Computed values

In6BiSb2Se3 (space group #12)
functional: DFT (LDA)
remark: doubtful: the cell and its end members may not have kept one structure
formation energy referenced to the P4/mmm phases of In2SbSe and In2BiSe: 0.053 meV/atom